Calculated properties

Q: What does PET-OMat-S (machine-learned potential) give for tetragonal Hf4ZrC2N3 (I4mm)?
A: The shear modulus (Hill average) is 157.4 GPa, the Young's modulus (Hill average) is 385.4 GPa, the elastic constant C11 is 438.0 GPa, the elastic constant C12 is 163.7 GPa, the elastic constant C13 is 101.0 GPa and the elastic constant C33 is 487.3 GPa.

Task: estimate the EAM (force field) result for rhombohedral Ni2CuAl2 (R3m) (remark: doubtful: it relaxed to a cell whose proportions differ from the given one's by over 8%).
Answer: shear modulus (Hill average) 25.93 GPa, Young's modulus (Hill average) 68.80 GPa, elastic constant C11 105.9 GPa, elastic constant C12 46.49 GPa, elastic constant C13 39.60 GPa and elastic constant C33 134.3 GPa

Q: What does DFT (PBEsol) give for tetragonal Hf4Pt4AlInSb2 (I-4)?
A: The shear modulus (Hill average) is 67.81 GPa, the Young's modulus (Hill average) is 177.1 GPa, the highest zone-centre vibration of the computed cell is 294.0 cm⁻¹, the energy of mixing from Hf2Pt2InSb and Hf2Pt2AlSb in the I-42d structure is -1.126 meV/atom, the Poisson's ratio (Hill average) is 0.306 and the longitudinal speed of sound in a polycrystal is 4.373 km/s.

Q: What does DFT (PBEsol) give for CsNa4LiBi2 (P3m1)?
A: The shear modulus (Hill average) is 6.00 GPa, the Young's modulus (Hill average) is 15.57 GPa, the elastic constant C11 is 29.54 GPa, the elastic constant C12 is 15.09 GPa, the elastic constant C13 is 6.11 GPa and the elastic constant C33 is 14.15 GPa.

Q: What does PET-MAD-S 1.6 (machine-learned potential) give for monoclinic Cd3ZnHgSeTe4 (Pm)?
A: The shear modulus (Hill average) is 15.03 GPa, the Young's modulus (Hill average) is 40.24 GPa, the highest zone-centre vibration of the computed cell is 184.7 cm⁻¹, the energy of mixing from Cd3Hg2SeTe4 and Cd3Zn2SeTe4 in the R3m structure is -2.078 meV/atom, the Poisson's ratio (Hill average) is 0.338 and the longitudinal speed of sound in a polycrystal is 3.179 km/s.

Q: What does SevenNet-l3i5+D3(BJ) (machine-learned potential) give for orthorhombic Ba2Sr3Au2O8 (Fmm2)?
A: The shear modulus (Hill average) is 32.58 GPa, the Young's modulus (Hill average) is 86.63 GPa, the highest zone-centre vibration of the computed cell is 550.7 cm⁻¹, the energy of mixing from Ba5Au2O8 and Sr5Au2O8 in the I4/mmm structure is 2.674 meV/atom, the Poisson's ratio (Hill average) is 0.329 and the longitudinal speed of sound in a polycrystal is 4.214 km/s.

Task: estimate the SevenNet-l3i5 (machine-learned potential) result for Yb2PdIr3 (R-3m).
Answer: shear modulus (Hill average) 51.41 GPa, Young's modulus (Hill average) 139.7 GPa, highest zone-centre vibration of the computed cell 248.4 cm⁻¹, Poisson's ratio (Hill average) 0.359, longitudinal speed of sound in a polycrystal 3.851 km/s and transverse speed of sound in a polycrystal 1.805 km/s

Q: What does MACE-MPA-0 (machine-learned potential) give for Ta3W3Mo (R3m)?
A: The shear modulus (Hill average) is 101.4 GPa, the Young's modulus (Hill average) is 273.9 GPa, the elastic constant C11 is 439.1 GPa, the elastic constant C12 is 233.3 GPa, the elastic constant C13 is 253.8 GPa and the elastic constant C33 is 391.3 GPa.

Task: estimate the SevenNet-0 (machine-learned potential) result for orthorhombic MgZnSnO4 (Imma).
Answer: shear modulus (Hill average) 48.80 GPa, Young's modulus (Hill average) 130.6 GPa, Poisson's ratio (Hill average) 0.338, longitudinal speed of sound in a polycrystal 6.131 km/s, transverse speed of sound in a polycrystal 3.033 km/s and elastic Debye temperature 440.5 K

Task: estimate the SevenNet-0+D3(BJ) (machine-learned potential) result for monoclinic yttrium(III) selenide (Y2Se3) (C2/c).
Answer: shear modulus (Hill average) 24.29 GPa, Young's modulus (Hill average) 61.78 GPa, Poisson's ratio (Hill average) 0.272, longitudinal speed of sound in a polycrystal 3.956 km/s, transverse speed of sound in a polycrystal 2.215 km/s and elastic Debye temperature 242.2 K

Q: What does PET-OMat-S (machine-learned potential) give for TaNbNi2Al4 (Cm)?
A: The shear modulus (Hill average) is 49.09 GPa, the Young's modulus (Hill average) is 131.8 GPa, the Poisson's ratio (Hill average) is 0.342, the longitudinal speed of sound in a polycrystal is 5.399 km/s, the transverse speed of sound in a polycrystal is 2.647 km/s and the elastic Debye temperature is 360.6 K.

Task: estimate the PET-OMat-S (machine-learned potential) result for monoclinic Hf2TiWNi2Si6 (Cm).
Answer: shear modulus (Hill average) 68.40 GPa, Young's modulus (Hill average) 176.8 GPa, highest zone-centre vibration of the computed cell 382.5 cm⁻¹, energy of mixing from HfTiNiSi3 and HfWNiSi3 in the Amm2 structure -8.680 meV/atom, Poisson's ratio (Hill average) 0.292 and longitudinal speed of sound in a polycrystal 5.376 km/s

Q: What does SevenNet-0 (machine-learned potential) give for hexagonal BaPdIn (P-62m)?
A: The shear modulus (Hill average) is 7.53 GPa, the Young's modulus (Hill average) is 21.20 GPa, the elastic constant C11 is 41.58 GPa, the elastic constant C12 is 34.47 GPa, the elastic constant C13 is 36.94 GPa and the elastic constant C33 is 50.42 GPa.

Task: estimate the PET-OMat-S (machine-learned potential) result for hexagonal RuCo5Cu2 (P-6m2).
Answer: shear modulus (Hill average) 78.47 GPa, Young's modulus (Hill average) 206.5 GPa, elastic constant C11 313.2 GPa, elastic constant C12 157.5 GPa, elastic constant C13 104.8 GPa and elastic constant C33 322.4 GPa

Q: What does HSE06 hybrid DFT give for monoclinic LaCuSTe (P21/c)?
A: The shear modulus (Hill average) is 33.84 GPa, the Young's modulus (Hill average) is 86.26 GPa, the Poisson's ratio (Hill average) is 0.275, the longitudinal speed of sound in a polycrystal is 4.141 km/s, the transverse speed of sound in a polycrystal is 2.308 km/s and the elastic Debye temperature is 266.5 K.

Q: What does MACE-MPA-0 (machine-learned potential) give for ScZr4Co5 (P4/mmm)?
A: The shear modulus (Hill average) is 41.14 GPa, the Young's modulus (Hill average) is 111.1 GPa, the elastic constant C11 is 192.1 GPa, the elastic constant C12 is 91.06 GPa, the elastic constant C13 is 88.99 GPa and the elastic constant C33 is 193.5 GPa.

Q: What does DFT (PBEsol) give for cubic BNbO4 (F-43m)?
A: The shear modulus (Hill average) is 35.00 GPa, the Young's modulus (Hill average) is 96.54 GPa, the elastic constant C11 is 165.1 GPa, the elastic constant C12 is 117.0 GPa and the elastic constant C44 is 45.00 GPa.

Task: estimate the PET-OMat-S (machine-learned potential) result for Sr3Cu4Al2 (C2/m).
Answer: shear modulus (Hill average) 19.91 GPa, Young's modulus (Hill average) 51.39 GPa, Poisson's ratio (Hill average) 0.291, longitudinal speed of sound in a polycrystal 3.844 km/s, transverse speed of sound in a polycrystal 2.088 km/s and elastic Debye temperature 243.6 K

Q: What does PET-MAD-S 1.6 (machine-learned potential) give for monoclinic Ga5Al2N5AsP (Cm)?
A: The shear modulus (Hill average) is 81.13 GPa, the Young's modulus (Hill average) is 204.8 GPa, the highest zone-centre vibration of the computed cell is 692.7 cm⁻¹, the energy of mixing from Ga5Al2N5P2 and Ga5Al2N5As2 in the Cm structure is 1.810 meV/atom, the Poisson's ratio (Hill average) is 0.262 and the Vickers hardness (empirical estimate) is 12.25 GPa.

Q: What does Stillinger-Weber (force field) give for monoclinic Cd5HgS3TeSe2 (Cm)?
A: The shear modulus (Hill average) is 30.20 GPa, the Young's modulus (Hill average) is 76.64 GPa, the highest zone-centre vibration of the computed cell is 358.9 cm⁻¹, the energy of mixing from Cd5HgS3Te3 and Cd5HgS3Se3 in the Cm structure is 11.49 meV/atom, the Poisson's ratio (Hill average) is 0.269 and the longitudinal speed of sound in a polycrystal is 4.053 km/s.

Q: What does PET-OMat-S (machine-learned potential) give for YSc2Ir3 (P4/mmm)?
A: The shear modulus (Hill average) is 61.20 GPa, the Young's modulus (Hill average) is 161.4 GPa, the elastic constant C11 is 217.5 GPa, the elastic constant C12 is 110.3 GPa, the elastic constant C13 is 112.4 GPa and the elastic constant C33 is 231.6 GPa.

Q: What does r2SCAN meta-GGA give for trigonal AuInBi (P3m1)?
A: The shear modulus (Hill average) is 11.97 GPa, the Young's modulus (Hill average) is 33.94 GPa, the elastic constant C11 is 87.55 GPa, the elastic constant C12 is 61.02 GPa, the elastic constant C13 is 61.36 GPa and the elastic constant C33 is 77.60 GPa.

Q: What does EAM (force field) give for monoclinic Pd7Au5 (C2/m)?
A: The shear modulus (Hill average) is 36.96 GPa, the Young's modulus (Hill average) is 103.6 GPa, the Poisson's ratio (Hill average) is 0.402, the longitudinal speed of sound in a polycrystal is 3.842 km/s, the transverse speed of sound in a polycrystal is 1.556 km/s and the elastic Debye temperature is 209.6 K.

Q: What does PET-OMat-S (machine-learned potential) give for Hf5Fe4Zn (P4/mmm)?
A: The shear modulus (Hill average) is 68.68 GPa, the Young's modulus (Hill average) is 177.8 GPa, the elastic constant C11 is 264.3 GPa, the elastic constant C12 is 84.83 GPa, the elastic constant C13 is 93.23 GPa and the elastic constant C33 is 226.5 GPa.